crystal	space group	case	theory	result
Sn2HfGeO8	Cmm2	-3% [100] uniaxial strain	LDA	longest Ge bond length in the first coordination shell 1.934 Å; average strain perpendicular to the loading direction 0.639 %
platinum germanide (Pt3Ge)	C2/m	pressurized to 12 GPa	PBEsol	longest Ge bond length in the first coordination shell 2.565 Å; dilatation ΔV/V -4.465 %
tin germanide (SnGe9)	Imm2	-	PBEsol	longest Ge bond length in the first coordination shell 2.629 Å
SiGe	Pmma	-	PBEsol	longest Ge bond length in the first coordination shell 2.435 Å
Ni2Pt2SiGe3	Pm	under biaxial strain of +3% in the (001) plane	PBEsol	longest Ge bond length in the first coordination shell 2.871 Å; (001) out-of-plane strain -3.368 %
GeSi2O6	C222	under biaxial strain of +2.25% in the (001) plane	PBE	longest Ge bond length in the first coordination shell 1.750 Å; (001) out-of-plane strain -2.842 %
Ge3Si5	Cm	pressurized to 8 GPa	r²SCAN	longest Ge bond length in the first coordination shell 2.380 Å; dilatation ΔV/V -7.367 %
Ge4SSe3	Pm	+2% [100] uniaxial strain	r2SCAN+rVV10	longest Ge bond length in the first coordination shell 2.573 Å; average strain perpendicular to the loading direction -0.474 %
Ti2SiGe3	C222	under biaxial strain of -2% in the (001) plane	PBEsol	longest Ge bond length in the first coordination shell 3.271 Å; (001) out-of-plane strain 0.691 %
GeSi2C2Sn	Imm2	-	PBEsol	longest Ge bond length in the first coordination shell 2.451 Å
SnSi3CGe3	Cm	under biaxial strain of -1.5% in the (001) plane	PBE	longest Ge bond length in the first coordination shell 2.655 Å; (001) out-of-plane strain 1.197 %
tin germanide (Sn5Ge11)	Pm	under biaxial strain of +0.8% in the (001) plane	r²SCAN	longest Ge bond length in the first coordination shell 2.670 Å; (001) out-of-plane strain -0.279 %